DFT results

At the r2SCAN level, CuScS2 [P2/m] shows an average electron effective mass of 0.54 m_0.